Simulation summary

[PET-MAD-S 1.6 (machine-learned potential)] gallium aluminum arsenide GaAlAs2 (Cm), Si_{Ga} (site 2 of 2), 1/9 substitution: substitutional energy = 0.8 eV